DFT results

HfCl<sub>4</sub> adsorbed on Mo(110)-(2×1)-O with 0.5 ML O in threefold hollows, undissociated, 0.89 molecules/nm² / r2SCAN+rVV10 (remark: at best metastable, as a reacted form is lower in r2SCAN+rVV10) / shortest bond from adsorbate Cl to surface Mo: 2.60 Å / shortest bond from adsorbate Hf to surface O: 2.16 Å / largest change in Hf-Cl bond length on adsorption: 0.270 Å